Simulation summary

Formula  Symmetry  System  Theory  Remark  Result
H-covered Si(110) (one H on each first-layer Si) after incorporating 1.6 HCl units per nm² of surface  -  recoil ejection of Cl from the surface, kick along the outward normal to the Cl atom, which has 1 Cl-Si bond to the surface and is outermost, 1.25 nm² cell at 0 K, one trajectory after a recoil of 4.276 eV, the departing fragment being the kicked atoms with any ligands that hung on them, less any that have broken away  r2SCAN molecular dynamics  -  kinetic energy of the departing fragment along the normal (at 10.64 fs) 3.71 eV; kinetic energy of the departing fragment along the normal (at 23.34 fs) 2.53 eV; kinetic energy of the departing fragment along the normal (at 38.74 fs) 1.29 eV; kinetic energy of the departing fragment along the normal (at 69.54 fs) 0.15 eV; kinetic energy of the departing fragment along the normal (at 98.14 fs) 0.79 eV; kinetic energy of the departing fragment along the normal (at 159.74 fs) 0.47 eV
reaction Ir(CH2CHCH2)(CO)3(g) + 6 N2O(g) → Ir(s) + 3 CO2(g) + 3 CO(g) + 5/2 H2(g) + 6 N2(g)  -  -  r2SCAN+rVV10//rev-vdW-DF2  this method missed its lab check, putting depositions too far uphill  electronic reaction energy -12.09 eV; reaction free energy with each gas at 1 bar (200 °C) -17.80 eV; reaction free energy with each gas at 1 bar (300 °C) -18.81 eV; reaction free energy with each gas at 1 bar (400 °C) -19.83 eV
HfO2/SiO2 gate stack on Si0.75Ge0.25(001) biaxially strained to Si  -  Si dangling bond (backed by two Ge and one Si) with P in place of the Si (charge 0; 0.5 Å into the Si0.75Ge0.25 from the Si0.75Ge0.25/SiO2 interface at the channel's lower face; nearest its centre are P at 0.0 Å, Si at 2.3 Å and Ge at 2.3 Å) in a stack  PBEsol on HSE06 geometries  atoms' shifts narrowly missed their lab check; one small model of the interface; the alloy is an ordered stand-in  initial-state Si 2p binding-energy shift caused by the defect (one atom 3.6 Å from the defect's centre, the lower in value of 2 sorts there) -0.10 eV; initial-state Si 2p binding-energy shift caused by the defect (one atom 3.6 Å from the defect's centre, the higher in value of 2 sorts there) -0.03 eV; initial-state Si 2p binding-energy shift caused by the defect (one atom 3.7 Å from the defect's centre) -0.01 eV; initial-state Si 2p binding-energy shift caused by the defect (mean over 3 atoms 3.8 Å from the defect's centre) 0.00 eV; initial-state Si 2p binding-energy shift caused by the defect (one atom 3.9 Å from the defect's centre) 0.02 eV; initial-state O 1s binding-energy shift caused by the defect (one atom 3.9 Å from the defect's centre) -0.02 eV
(OH + H)/Ge(100)-(2×1) (one pair per dimer, all OH on one side of the row)  -  Cl atom (in Cl3Si; bonded to Si; one of 3 alike) of the adsorbed product of the step O-H* + SiCl4 → O-SiCl3* + HCl, areal coverage of 0.78 per square nanometer  PBEsol ΔSCF on r2SCAN+rVV10 geometries  its lab check passed, but had no case like this; the product may have lower forms  core-level Cl 2p3/2 binding energy (from the vacuum level of the adsorbate-free surface, calibrated to one measured line) 204.99 eV
amorphous In-Ga-Zn oxide (In:Ga:Zn = 2:1:3)  -  In atom (bonded to 6 O; 2.86 Å from the defect) at interstitial H (charge -1; as a hydroxyl; nearest metals In at 2.3 Å, In at 2.5 Å, Zn at 2.5 Å, Zn at 2.6 Å and Zn at 2.7 Å)  r2SCAN  not checked against measurements; a learned potential made the glass; metals trap two of the electrons, and in HSE06 such forms are almost never as stable as charge +1; without the cell's charged background, about 0.2 eV higher per unit of positive charge; with the core hole its sign may differ  initial-state In 1s binding-energy shift (relative to its element's mean in the defect-free film) -0.24 eV; initial-state In 1s binding-energy shift (relative to the same atom without the defect) 0.18 eV
β-Ga2O3  C2/m, #12  Pd_Ga, Ga sublattice position coordinated by 6 O atoms, mean separation 2.00 Å, total spin magnetization 1 μB (charge state 0), 2 μB (charge state -1)  DD-r2SCAN  such barriers missed their lab check, and real ones can be far lower  classical capture barrier from the configuration-coordinate curves (electron capture at charge 0) 0.07 eV; Marcus capture barrier (electron capture at charge 0) 0.09 eV
α-Al2O3  -  F_O–La_Al pair, charge -1, atom: Al with 1 F at 1.81 Å and 5 O at 1.86 to 2.04 Å, 1.8 Å from the defect  HSE06 ΔSCF on r2SCAN geometries  such values missed their lab check, which had only other elements  core-level Al 2p binding-energy shift (relative to the perfect crystal) -0.70 eV
amorphous GaZnO_x (Ga/Zn = 1/1)  -  Zn atom (bonded to 4 O; to 5 O without the defect; 2.15 Å from the defect) at an O vacancy (charge +2; the missing O was bonded to 2 Ga and 2 Zn; nearest metals Ga at 1.8 Å, Ga at 2.0 Å, Zn at 2.1 Å, Zn at 2.6 Å and Zn at 3.4 Å)  r2SCAN  not checked against measurements; a learned potential made the glass; without the cell's charged background, about 0.2 eV higher per unit of positive charge; with the core hole its sign may differ  initial-state Zn 1s binding-energy shift (relative to its element's mean in the defect-free film) 0.33 eV; initial-state Zn 1s binding-energy shift (relative to the same atom without the defect) 0.41 eV
amorphous HfF4  -  ligand transfer F* + SiCl3(CH3) → Cl* + SiFCl2(CH3), which hands Cl to a top Hf atom (originally bonded to 6 F), 1.39 nm² cell  rev-vdW-DF2//r2SCAN+rVV10  not checked against measurements; one site of one small amorphous model  adsorption energy before reaction (negative if bound) -0.47 eV; reaction energy (from the separated reactants to the separated products) -0.25 eV; reaction energy (from the separated reactants to the adsorbed products, before desorption) -0.62 eV; desorption energy of the gaseous product 0.37 eV
gaseous La(NH2)(NMe2)2  -  name: amidobis(dimethylamido)lanthanum  binary-encounter-Bethe (BEB) theory on Hartree-Fock orbitals with an ωB97M-V threshold  not checked against measurements  electron-impact ionization rate coefficient (Maxwellian electrons, kT = 2 eV) 1.2e-15 m³/s; electron-impact ionization rate coefficient (Maxwellian electrons, kT = 3 eV) 7.2e-15 m³/s; electron-impact ionization rate coefficient (Maxwellian electrons, kT = 5 eV) 3.8e-14 m³/s; electron-impact ionization rate coefficient (Maxwellian electrons, kT = 10 eV) 1.8e-13 m³/s
amorphous InGaO_x (In/Ga = 1/5)  -  O atom (bonded to 1 In and 2 Ga; 3.03 Å from the defect) at an O vacancy holding one H (charge +1; as H on metal; the missing O was bonded to 1 In and 2 Ga; nearest metals Ga at 1.8 Å, In at 2.3 Å, Ga at 3.0 Å, Ga at 3.6 Å and Ga at 3.7 Å)  HSE06 on r2SCAN geometries  such values missed their lab check; a learned potential made the glass; includes a lasting rearrangement of the glass  quadrupole coupling C_Q of ¹⁷O 3.90 MHz
diamond(100)-(2×1), with one H on each dimer atom  -  etch step (*C)2(*CH)CH + H2O(g) → (*C)2(*CH)C(OH) + H2(g) (H2O replacing H), 1.01 nm² cell  HSE06-D3(BJ)//r2SCAN+rVV10  not checked against measurements  adsorption energy before reaction (negative if bound) -0.11 eV; reaction energy (from the separated reactants to the separated products) 0.91 eV; reaction energy (from the separated reactants to the adsorbed products, before desorption) 0.84 eV; desorption energy of the gaseous product 0.07 eV
Cl_O in a-In2O3  -  O site originally coordinated by four In atoms at 2.12, 2.15, 2.17 and 2.47 Å  r2SCAN  a learned potential made the glass; not checked against measurements; one site in one model  Fermi level, counted upwards from the conduction band minimum, at which the ion takes two electrons and parts into a neutral O vacancy and a distant ion (charge +1) 0.59 eV
amorphous In-Ga oxide (In:Ga = 3:1)  -  O atom (bonded to 4 In at 2.09 to 2.36 Å), defect-free, quenched sample 8  LAK on r2SCAN geometries  such values missed their lab check; a learned potential made the glass  quadrupole coupling C_Q of ¹⁷O -2.08 MHz
boron-doped amorphous silica (4 B per 15 Si, Si30B8O72 supercell)  -  reaction B-O + HCl → B-Cl + H-O of one molecule with one B-O bond, at one 1.36 Å bond between the attacked B (bonded to 3 O) and the leaving O (bonded to 1 B and 1 Si, bond angle 138°), selected for its low transition state  PBE0-D3(BJ) on r2SCAN+rVV10 geometries  not checked against measurements; the glass is a bond-switching model  energy of the molecule beside the bond before it reacts (relative to the free gas and the empty glass) -0.42 eV
O vacancy near the interface of nitrided SiO2 on 4H-SiC(11-20)  -  2-coordinated site (all Si) in amorphous SiO2, 2.6 Å away from interface 1  HSE06  one site in one model; a charge may be bound only by the small cell; this method missed its lab check  isotropic Si-29 hyperfine coupling of the atom with the most spin (charge state +1) -1415.0 MHz